Calculated properties

At the PBE level, TiPtSi2 (Pmn21) shows a unit-cell edge length a of 3.566 Å, a unit-cell edge length b of 5.517 Å, a c-axis lattice parameter of 6.308 Å, a ρ_calc of 8.007 g/cc, an average nearest-neighbour interatomic distance of 2.528 Å and a minimum nearest-neighbour distance of 2.510 Å.
At the PBE level, GeSi2(001) (C2/m) (H-passivated thin film, t = 22.5 Å) shows an E_vac − E_VBM of 4.4 eV.
According to LDA, LuScAlN3(010) (Imm2) (slab thickness = 9.0 Å) has a theoretical bandgap energy of 0.4 eV.
According to PBEsol, the point defect Ge_{Sb} in CuPt-ordered In2AsSb (R3m) (sublattice concentration 1/7) has a density of states within about 0.4 eV of the Fermi energy of 0.141 states/eV per atom.
At the PBE level, Ca2N (dicalcium nitride) (R-3m) shows a ΔEf of -0.8 eV/atom.
At the PBE+D3(BJ) level, the point defect I_{Te} in 1T-iridium ditelluride (sublattice concentration 1/18) shows a unit-cell edge length a of 3.955 Å, a c-axis lattice parameter of 5.284 Å, an average distance from the impurity site to the 3 nearest atoms of 2.694 Å and a volume change per atom of 0.514 %.
According to PBEsol, chalcopyrite copper gallium sulfide has a ρ_calc of 4.481 g/cc, an average nearest-neighbour interatomic distance of 2.276 Å, a unit-cell edge length a of 5.283 Å, a c-axis lattice parameter of 10.48 Å and an average distance from Ga to its 4 nearest neighbors of 2.293 Å. Experiment gives CuGaS2 (I-42d) a density of 4.35 g/cm³ (gallite, calculated from X-ray cell) and a = 5.36 Å (298 K).
At the r2SCAN level, Li2CuSn (F-43m) shows a density of states within about 0.4 eV of the Fermi energy of 0.251 states/eV per atom.